According to RPBE, LaSi2TaO8 [I-4] (remark: doubtful) has an electron effective mass of 3.12 mₑ.
At the GW (G0W0@PBE) level, PbTiO3 [R3m] (on the lattice of BaTiO3) shows a computed direct band gap of 4.139 eV.
According to PET-MAD-S 1.6 (machine-learned potential), NbPF [Cmmm] (uniaxial strain ε = -3.6% along [010]) has a mean atomic volume of 16 Å^3/atom.
According to GGA-PBE, intermetallic Cu₂Bi [P6₃/mmc] (under an applied pressure of 6 GPa) has a lattice parameter a of 4.681 Å, a lattice parameter c of 5.442 Å, a mass density of 10.81 g/cc, an average nearest-neighbor distance ⟨dNN⟩ of 2.709 Å and a Bi-site bond length averaged over the 11 nearest neighbours of 2.882 Å.
At the GGA-PBEsol level, NbWTi2O8 [Immm] (+1.5% uniaxial strain along [100]) shows a computed band gap of 0.0 eV.
At the SCAN level, LaYAl₂O₆ (lanthanum yttrium aluminum oxide) [R32] (remark: doubtful) shows an orientationally averaged effective hole mass (harmonic average) of 1.028 mₑ.
At the CHGNet 0.3.0+D3(BJ) (machine-learned potential) level, 1T-HfSe2 [P-3m1] (+1.5% biaxial strain in the (0001) plane) shows a strain-induced change in total energy of 2.274 meV atom⁻¹ and a half-trace of the in-plane stress tensor (compression negative) of 0.982 GPa.
According to rVV10, Ge₂V₂Te₅ [P3̄m1] (ordered P3̄m1 structure with 29% unlike-atom pairs) has a lattice parameter a of 4.124 Å, a lattice parameter c of 16.61 Å, a mass density of 6.008 g/cc and an average nearest-neighbor distance ⟨dNN⟩ of 2.867 Å.